Ba4Mg3ZnGe4 (I-42m) | r²SCAN | heat of formation: -0.61 eV per atom